First-principles data

| compound | system | method | remark | zero-point contribution to the reaction enthalpy [kJ/mol] |
|---|---|---|---|---|
| gas-phase reaction Mo(CO)5 + Si(NH2)(OSiH3)3 → MoH(NHSi(OSiH3)3)(CO)5 | second reactant: a molecular model of an amino group on oxide; surface modeled: silicon oxynitride | ωB97X-D3(BJ) | the pair has a much lower bound form, so the molecule may stay on the site instead; the path may end in a higher isomer of the product | -5.5 |
| gas-phase reaction MoOCl4 + SiF(OH)(OSiH3)2 → Mo(OSiF(OSiH3)2)(OH)Cl4 | second reactant: a molecular model of a silanol beside a fluoride; surface modeled: silica | ωB97X-D3(BJ) | - | 6.2 |